## BrLi, film with its surfaces parallel to the (11-20) planes, ~8 Å thick, outermost Br replaced by I
MS2 results
E_vac − E_CBM: 1.73 eV

## MgZr2Ir3 [P4/mmm], Ni substituting for Ir (next to 6 Ir, 4 Mg and 4 Zr), 1 in 12
DFT-HSE06 results
electronic density of states near the Fermi level (within about 0.4 eV): 0.394 states/eV per atom

## SnSSe [P63mc], sheet, 1 layer
r2SCAN+D3(BJ) results
cleavage energy: 0.29 J/m²

## HOSeY(010) slab [P21/m], 5.9 Å thick
r2SCAN+D3(BJ) results
surface formation energy: 0.89 J/m²

## In2VO5 [Cmcm], (001) surface, 10.3 Å film
SevenNet-0 (machine-learned potential) results
surface formation energy: 0.56 J/m²

## HfZrW2Ag2 [Imma]
PET-OMat-S (machine-learned potential) results
bulk modulus B_0: 148 GPa

## AgMnSe2(11-20) slab [P-3m1], 7.5 Å thick
r2SCAN+rVV10 results
electronic density of states near the Fermi level (within about 0.2 eV): 0.522 states/eV per atom
electron spin polarization in an energy window around E_F: 99.91 %
maximum atom-resolved spin moment: 4.141 Bohr magnetons

## Mo4Se7S [R3m], sheet, 2 layers
HSE06+D3 results
remark: doubtful
ionisation energy: 5.52 eV

## AuInNi4 [F-43m], Va_{Ni}×, supercell of 24 atoms
DFT-r2SCAN results
remark: doubtful
electron spin polarization in an energy window around E_F: -42.65 %
M_tot per cell: 7.07 Bohr magnetons

## La2O6W [P21/c]
DFT-HSE06 results
unit cell dimension a: 5.638 Å
lattice parameter b: 6.109 Å
lattice constant c: 9.480 Å
angle β between the conventional lattice vectors a and c: 121.0 deg

## AgMg2Ni [P4/mmm], Va_{Ni}×, 32-atom cell, μ_i = μ_i(pure element)
SevenNet-l3i5 (machine-learned potential) results
energy of formation: 0.56 eV

## Cu2GeS3 [Cmc21], Si substituting for Ge, 1 in 6
DFT-r2SCAN results
substitutional energy: -0.86 eV

## Pt4Rh5 [I4/mmm]
MS1 results
electronic density of states near the Fermi level (within about 0.2 eV): 1.542 states/eV per atom

## Mo3S2Se4 [Cm], 2D sheet, 1 monolayer
r2SCAN+D3(BJ) results
electron effective mass: 0.50 m_e

## Co2Fe2NiPd3 [P2/m], Zn_{Pd} (next to 4 Co, 4 Fe and 4 Pd), 1 out of 12
DFT-PBEsol results
electronic density of states near the Fermi level (within about 0.4 eV): 0.926 states/eV per atom
electron spin polarization in an energy window around E_F: -66.10 %
M_tot per cell: 43.25 Bohr magnetons
maximum atom-resolved spin moment: 2.899 Bohr magnetons

## HfCoGe2 [P4/nmm], W substituting for Hf, 1 in 8
DFT-HSE06 results
electronic density of states near the Fermi level (within about 0.4 eV): 0.324 states/eV per atom

## HfN2OZr(100) slab [I4mm], 8.0 Å thick
DFT-HSE06 results
ionisation energy: 5.39 eV

## Au7Sb3 [C2/m], Bi substituting for Sb (10-fold site), 8.33% Bi
DFT-r2SCAN results
electronic density of states near the Fermi level (within about 0.4 eV): 0.345 states/eV per atom

## MgSr5(10-10) slab [P-62m], 12.1 Å thick
TM results
remark: doubtful
electronic density of states near the Fermi level (within about 0.2 eV): 1.097 states/eV per atom

## Ba3MnSb2O6 [P-3m1], (10-10) surface, 10.0 Å film
DFT-r2SCAN results
ionisation energy: 3.13 eV

## Al5Ni3PtRu [P4mm]
DFT-PBEsol results
heat of formation: -0.74 eV per atom

## Al2PAs [P-1]
HISS+SOC results
theoretical energy gap: 0.00 eV

## Mg2Rh3Ge2 [R-3m]
DFT-r2SCAN results
heat of formation: -0.57 eV per atom

## inverse spinel Co2O4Ti [Imma]
PBEsol+DMFT results
remark: not the ground state
max. long-lived d moment (PM state): 2.860 Bohr magnetons
max. instantaneous d moment: 2.886 Bohr magnetons